With PBEsol+DMFT, we obtain for ScRuPb2O6 (P21/c) (remark: not the ground state) a highest long-lived on-site d-electron moment in the paramagnetic (PM) phase of 2.268 μB and a maximum equal-time d-shell moment of 2.595 μB.
Calculations on niobium-site zirconium in cubic perovskite BaNbO3 (25% Zr) with PBEsol+DMFT yield a highest long-lived on-site d-electron moment in the paramagnetic (PM) phase of 0.275 μB and a maximum equal-time d-shell moment of 1.482 μB.
Calculations on the (001) surface of TaNi4P2 (P42/mnm) (3.5 Å film) with PBEsol+DMFT yield a highest long-lived on-site d-electron moment in the paramagnetic (PM) phase of 0.118 μB, a maximum equal-time d-shell moment of 0.999 μB and a quasi-particle mass in units of the bare band mass of 1.476.
With PBEsol+DMFT, we obtain for iron-site nickel in FePd7 (Fm-3m) (1 in 4) a highest long-lived on-site d-electron moment in the paramagnetic (PM) phase of 3.106 μB and a maximum equal-time d-shell moment of 3.192 μB.